Computed values

formula, symmetry, theory, result
monoclinic Cs1 Se3 Te1, P21/c, Boltzmann equation in r2SCAN+rVV10, "ratio of coherence conductivity κc to total lattice thermal conductivity κL at 300 K (BTE with the r2SCAN functional) 22.41 %; anisotropy factor κ_lat(max)/κ_lat(min) at T = 300 K from the BTE with the r2SCAN meta-GGA 1.55; lowest directional κL at 300 K (r2SCAN, phonon BTE) 0.42 W/mK; mean phonon Γ/ω at 300 K (r2SCAN BTE) 3.85 %; isotropically averaged lattice contribution to the thermal conductivity at 300 K (vdW-corrected r2SCAN) 0.544 W/mK"
CaCd2O3, Immm, Boltzmann equation in r2SCAN, "ratio of coherence conductivity κc to total lattice thermal conductivity κL at 300 K (BTE with the r2SCAN functional) 3.50 %; anisotropy factor κ_lat(max)/κ_lat(min) at T = 300 K from the BTE with the r2SCAN meta-GGA 1.20; lowest directional κL at 300 K (r2SCAN, phonon BTE) 7.98 W/mK; mean phonon Γ/ω at 300 K (r2SCAN BTE) 4.02 %; κl,avg (300 K, phonon BTE, r2SCAN) 8.77 W/mK"
trigonal Bi2 Ca4 O9, P-3c1, Boltzmann equation in r2SCAN, "ratio of coherence conductivity κc to total lattice thermal conductivity κL at 300 K (BTE with the r2SCAN functional) 6.70 %; anisotropy factor κ_lat(max)/κ_lat(min) at T = 300 K from the BTE with the r2SCAN meta-GGA 1.15; lowest directional κL at 300 K (r2SCAN, phonon BTE) 5.36 W/mK; mean phonon Γ/ω at 300 K (r2SCAN BTE) 1.81 %; κl,avg (300 K, phonon BTE, r2SCAN) 5.90 W/mK; mean phonon thermal conductivity κph at 300 K and 20 nm grain size calculated with the r2SCAN functional 1.99 W/mK"
InGa3O6, Cm, Boltzmann equation in r2SCAN, "ratio of coherence conductivity κc to total lattice thermal conductivity κL at 300 K (BTE with the r2SCAN functional) 10.00 %; anisotropy factor κ_lat(max)/κ_lat(min) at T = 300 K from the BTE with the r2SCAN meta-GGA 2.62; lowest directional κL at 300 K (r2SCAN, phonon BTE) 2.21 W/mK; mean phonon Γ/ω at 300 K (r2SCAN BTE) 2.80 %; κl,avg (300 K, phonon BTE, r2SCAN) 3.95 W/mK; mean phonon thermal conductivity κph at 300 K and 20 nm grain size calculated with the r2SCAN functional 2.34 W/mK"
trigonal barium zincate, P3121, Boltzmann equation in r2SCAN, "ratio of coherence conductivity κc to total lattice thermal conductivity κL at 300 K (BTE with the r2SCAN functional) 9.33 %; r2SCAN anisotropy ratio (max/min) of the lattice thermal conductivity κL at 300 K 1.15; κ_lat along the lowest-conductivity axis (T = 300 K, r²SCAN) 2.74 W/mK; mean phonon Γ/ω (r2SCAN, 300 K) 3.2 %; κl,avg (300 K, phonon BTE, r2SCAN) 2.88 W/mK"
CaAl2O4, P21/m, Boltzmann equation in r2SCAN, "ratio of coherence conductivity κc to total lattice thermal conductivity κL at 300 K (BTE with the r2SCAN functional) 3.25 %; anisotropy factor κ_lat(max)/κ_lat(min) at T = 300 K from the BTE with the r2SCAN meta-GGA 1.78; κ_lat along the lowest-conductivity axis (T = 300 K, r²SCAN) 12.2 W/mK; mean phonon Γ/ω at 300 K (r2SCAN BTE) 1.06 %; κl,avg (300 K, phonon BTE, r2SCAN) 16.68 W/mK"
tetragonal Al1 Na1 S4 Zn2, I-42m, Boltzmann equation in r2SCAN+rVV10, "ratio of coherence conductivity κc to total lattice thermal conductivity κL at 300 K (BTE with the r2SCAN functional) 3.22 %; anisotropy factor κ_lat(max)/κ_lat(min) at T = 300 K from the BTE with the r2SCAN meta-GGA 1.18; lowest directional κL at 300 K (r2SCAN, phonon BTE) 4.98 W/mK; mean phonon Γ/ω at 300 K (r2SCAN BTE) 1.85 %; isotropically averaged lattice contribution to the thermal conductivity at 300 K (vdW-corrected r2SCAN) 5.57 W/mK"
BaFeTeO6, C2, Boltzmann equation in r2SCAN, "ratio of coherence conductivity κc to total lattice thermal conductivity κL at 300 K (BTE with the r2SCAN functional) 3.53 %; mean phonon Γ/ω (r2SCAN, 300 K) 1.8 %"
trigonal ordered CdTe0.5S0.5, P3m1, Boltzmann equation in r2SCAN+rVV10, "ratio of coherence conductivity κc to total lattice thermal conductivity κL at 300 K (BTE with the r2SCAN functional) 1.29 %; anisotropy factor κ_lat(max)/κ_lat(min) at T = 300 K from the BTE with the r2SCAN meta-GGA 1.32; lowest directional κL at 300 K (r2SCAN, phonon BTE) 3.06 W/mK; mean phonon Γ/ω at 300 K (r2SCAN BTE) 2.39 %; κl,avg (300 K, phonon BTE, r2SCAN) 3.72 W/mK"
La2GaN3, C2/c, Boltzmann equation in r2SCAN, "ratio of coherence conductivity κc to total lattice thermal conductivity κL at 300 K (BTE with the r2SCAN functional) 16.03 %; anisotropy factor κ_lat(max)/κ_lat(min) at T = 300 K from the BTE with the r2SCAN meta-GGA 1.06; κ_lat along the lowest-conductivity axis (T = 300 K, r²SCAN) 2.65 W/mK; mean phonon Γ/ω at 300 K (r2SCAN BTE) 2.83 %; κl,avg (300 K, phonon BTE, r2SCAN) 2.73 W/mK"
monoclinic Cd1 Te3 Zn2, Cc, Boltzmann equation in r2SCAN, "ratio of coherence conductivity κc to total lattice thermal conductivity κL at 300 K (BTE with the r2SCAN functional) 1.99 %; anisotropy factor κ_lat(max)/κ_lat(min) at T = 300 K from the BTE with the r2SCAN meta-GGA 1.14; lowest directional κL at 300 K (r2SCAN, phonon BTE) 5.60 W/mK; mean phonon Γ/ω (r2SCAN, 300 K) 1.2 %; avg. lattice thermal conductivity (LTC) at 300 K with the r2SCAN meta-GGA 6.01 W/mK"
hexagonal Ca1 O13 Sc4 Si3, P63, Boltzmann equation in r2SCAN, "ratio of coherence conductivity κc to total lattice thermal conductivity κL at 300 K (BTE with the r2SCAN functional) 23.58 %; anisotropy factor κ_lat(max)/κ_lat(min) at T = 300 K from the BTE with the r2SCAN meta-GGA 1.61; lowest directional κL at 300 K (r2SCAN, phonon BTE) 3.11 W/mK; mean phonon Γ/ω at 300 K (r2SCAN BTE) 2.06 %; avg. lattice thermal conductivity (LTC) at 300 K with the r2SCAN meta-GGA 3.74 W/mK"
tetragonal Al1 Ba1 In1 Te4, P4/nbm, Boltzmann equation in r2SCAN, "ratio of coherence conductivity κc to total lattice thermal conductivity κL at 300 K (BTE with the r2SCAN functional) 4.92 %; anisotropy factor κ_lat(max)/κ_lat(min) at T = 300 K from the BTE with the r2SCAN meta-GGA 1.69; lowest directional κL at 300 K (r2SCAN, phonon BTE) 1.28 W/mK; mean phonon Γ/ω at 300 K (r2SCAN BTE) 1.50 %; avg. lattice thermal conductivity (LTC) at 300 K with the r2SCAN meta-GGA 1.58 W/mK"
tetragonal Bi2 O2 Sr5, P4/mmm, Boltzmann equation in r2SCAN, "ratio of coherence conductivity κc to total lattice thermal conductivity κL at 300 K (BTE with the r2SCAN functional) 7.69 %; anisotropy factor κ_lat(max)/κ_lat(min) at T = 300 K from the BTE with the r2SCAN meta-GGA 1.18; κ_lat along the lowest-conductivity axis (T = 300 K, r²SCAN) 1.93 W/mK; mean phonon Γ/ω at 300 K (r2SCAN BTE) 4.80 %; κl,avg (300 K, phonon BTE, r2SCAN) 2.16 W/mK"
MgCd2O3, Cmc21, Boltzmann equation in r2SCAN, "ratio of coherence conductivity κc to total lattice thermal conductivity κL at 300 K (BTE with the r2SCAN functional) 1.76 %; anisotropy factor κ_lat(max)/κ_lat(min) at T = 300 K from the BTE with the r2SCAN meta-GGA 1.66; lowest directional κL at 300 K (r2SCAN, phonon BTE) 6.68 W/mK; mean phonon Γ/ω at 300 K (r2SCAN BTE) 1.30 %; κl,avg (300 K, phonon BTE, r2SCAN) 8.68 W/mK"
rhombohedral Cd1 In4 S1 Sb4, R3m, Boltzmann equation in r2SCAN+rVV10, ratio of coherence conductivity κc to total lattice thermal conductivity κL at 300 K (BTE with the r2SCAN functional) 2.02 %; mean phonon Γ/ω at 300 K (r2SCAN BTE) 1.93 %
monoclinic Ag1 In1 Te3 Zn1, Cm, Boltzmann equation in r2SCAN, "ratio of coherence conductivity κc to total lattice thermal conductivity κL at 300 K (BTE with the r2SCAN functional) 2.43 %; anisotropy factor κ_lat(max)/κ_lat(min) at T = 300 K from the BTE with the r2SCAN meta-GGA 1.25; lowest directional κL at 300 K (r2SCAN, phonon BTE) 2.28 W/mK; mean phonon Γ/ω at 300 K (r2SCAN BTE) 2.67 %; avg. lattice thermal conductivity (LTC) at 300 K with the r2SCAN meta-GGA 2.5 W/mK"
tetragonal Mg1 Sb4 Sn2 Zn1, I-4, Boltzmann equation in r2SCAN+rVV10, "ratio of coherence conductivity κc to total lattice thermal conductivity κL at 300 K (BTE with the r2SCAN functional) 0.78 %; anisotropy factor κ_lat(max)/κ_lat(min) at T = 300 K from the BTE with the r2SCAN meta-GGA 1.03; lowest directional κL at 300 K (r2SCAN, phonon BTE) 7.99 W/mK; mean phonon Γ/ω at 300 K (r2SCAN BTE) 0.92 %; isotropically averaged lattice contribution to the thermal conductivity at 300 K (vdW-corrected r2SCAN) 8.13 W/mK"
trigonal Al1 C1 N1 Si1, P3m1, Boltzmann equation in r2SCAN, "ratio of coherence conductivity κc to total lattice thermal conductivity κL at 300 K (BTE with the r2SCAN functional) 0.02 %; anisotropy factor κ_lat(max)/κ_lat(min) at T = 300 K from the BTE with the r2SCAN meta-GGA 1.44; lowest directional κL at 300 K (r2SCAN, phonon BTE) 231.82 W/mK; mean phonon Γ/ω at 300 K (r2SCAN BTE) 0.19 %; κl,avg (300 K, phonon BTE, r2SCAN) 300.24 W/mK; mean phonon thermal conductivity κph at 300 K and 20 nm grain size calculated with the r2SCAN functional 29.69 W/mK"
InAsS4, P2/m, Boltzmann equation in r2SCAN+rVV10, ratio of coherence conductivity κc to total lattice thermal conductivity κL at 300 K (BTE with the r2SCAN functional) 3.00 %; mean phonon Γ/ω at 300 K (r2SCAN BTE) 4.10 %
huntite-type yttrium gallium borate, -, Boltzmann equation in r2SCAN, "ratio of coherence conductivity κc to total lattice thermal conductivity κL at 300 K (BTE with the r2SCAN functional) 10.73 %; anisotropy factor κ_lat(max)/κ_lat(min) at T = 300 K from the BTE with the r2SCAN meta-GGA 1.31; lowest directional κL at 300 K (r2SCAN, phonon BTE) 4.62 W/mK; mean phonon Γ/ω at 300 K (r2SCAN BTE) 1.84 %; κl,avg (300 K, phonon BTE, r2SCAN) 5.10 W/mK; mean phonon thermal conductivity κph at 300 K and 20 nm grain size calculated with the r2SCAN functional 3.14 W/mK"
monoclinic O7 Pb1 Ti3, P21/m, Boltzmann equation in r2SCAN, "ratio of coherence conductivity κc to total lattice thermal conductivity κL at 300 K (BTE with the r2SCAN functional) 28.44 %; anisotropy factor κ_lat(max)/κ_lat(min) at T = 300 K from the BTE with the r2SCAN meta-GGA 2.31; lowest directional κL at 300 K (r2SCAN, phonon BTE) 1.80 W/mK; mean phonon Γ/ω at 300 K (r2SCAN BTE) 4.09 %; avg. lattice thermal conductivity (LTC) at 300 K with the r2SCAN meta-GGA 2.81 W/mK"
trigonal Ca2 O3 Sr1, P-3m1, Boltzmann equation in r2SCAN, "ratio of coherence conductivity κc to total lattice thermal conductivity κL at 300 K (BTE with the r2SCAN functional) 2.78 %; anisotropy factor κ_lat(max)/κ_lat(min) at T = 300 K from the BTE with the r2SCAN meta-GGA 1.15; lowest directional κL at 300 K (r2SCAN, phonon BTE) 8.26 W/mK; mean phonon Γ/ω at 300 K (r2SCAN BTE) 2.13 %; avg. lattice thermal conductivity (LTC) at 300 K with the r2SCAN meta-GGA 9.09 W/mK"
Cu2HgSiSe3S, Cm, Boltzmann equation in r2SCAN, "ratio of coherence conductivity κc to total lattice thermal conductivity κL at 300 K (BTE with the r2SCAN functional) 7.79 %; anisotropy factor κ_lat(max)/κ_lat(min) at T = 300 K from the BTE with the r2SCAN meta-GGA 1.34; lowest directional κL at 300 K (r2SCAN, phonon BTE) 1.07 W/mK; mean phonon Γ/ω at 300 K (r2SCAN BTE) 4.19 %; avg. lattice thermal conductivity (LTC) at 300 K with the r2SCAN meta-GGA 1.29 W/mK"